At the TASK level, a V_O–NH complex near the a-Al2O3/β-Ga2O3(-201) interface (distance from interface 1 into the amorphous Al2O3: 1.1 Å) (remark: one site in one model; one charge is only metastable; the glass itself may hold the carrier; the passivant doesn't stay bonded at the defect; its depth differs with its charge; the same calculation in HSE06 missed its lab check) shows a thermodynamic transition level ε(+2/+1) relative to the β-Ga2O3 VBM of 0.09 eV.
At the DFT-HSE06 level, C on O's site with added H near the interface of amorphous SiO2 on β-Ga2O3(-201) (interface 1, 3.2 Å deep in β-Ga2O3) (remark: one site in one model; a metastable level; this method missed its lab check) shows a thermodynamic transition level ε(+2/+1) relative to the β-Ga2O3 VBM of 1.95 eV and a thermodynamic transition level ε(+1/0) relative to the β-Ga2O3 VBM of 2.90 eV.